Calculated properties

r2SCAN+D3(BJ) predicts that a nanosheet of gallium(II) selenide has an electron affinity (EA) of 3.49 eV.

GLLB-SC gives ordered Sc0.5Ga0.5N [P3m1] (+2% (11-20) biaxial strain) (remark: doubtful) a directionally averaged hole effective mass (harmonic mean) of 0.995 m₀.